## Fe3CoB8 in Pm, double counting: fixed, kelvin: 600
PBEsol+DMFT at 600 K with a fixed double counting results
DMFT magnetic-ion character of the band-edge states (lesser of the two edge values, 0 if there is no gap or a broad band defines it): 0.0 %

## Mn₂Ir₄ZnGa intermetallic in #166, double counting: fixed, kelvin: 600
PBEsol+DMFT at 600 K with a fixed double counting results
DMFT magnetic-ion character of the band-edge states (lesser of the two edge values, 0 if there is no gap or a broad band defines it): 0.0 %

## cadmium manganese oxide CdMn₆O₈ in #225, double counting: following, kelvin: 600
PBEsol+DMFT at 600 K results
DMFT magnetic-ion character of the band-edge states (lesser of the two edge values, 0 if there is no gap or a broad band defines it): 0.0 %
site-averaged persistent magnetic moment μ_Mn in DMFT: 4.6 Bohr magnetons

## scandium vanadium arsenide ScVAs in #139, double counting: fixed, kelvin: 600
PBEsol+DMFT at 600 K with a fixed double counting results
DMFT magnetic-ion character of the band-edge states (lesser of the two edge values, 0 if there is no gap or a broad band defines it): 0.0 %